Calculated properties

1. Pt4GaSn (space group P4/mmm), neutral Pt-on-Sn antisite, 24-atom cell: r2SCAN meta-GGA electronic DOS in a window of about ±0.4 eV centered on the Fermi energy 0.480 states/eV per atom